When ordered Mg$_2$Sn$_{0.5}$Ge$_{0.5}$ (R$\bar{3}$m, no. 166) is calculated with r2SCAN meta-GGA, the incompressibility is 50 GPa.

When CaMn$_3$O(PO$_4$)$_3$ (P2$_1$/m, no. 11) is calculated with r²SCAN+U, the incompressibility is 88 GPa.

When MgPtSbO$_6$ (P$\bar{3}$1c, no. 163) is calculated with r2SCAN meta-GGA, the incompressibility is 136 GPa.

We ran r2SCAN meta-GGA on TiFeCo$_2$Ir$_2$Ga$_2$ (P$\bar{4}$m2, no. 115) and found that its incompressibility is 213 GPa.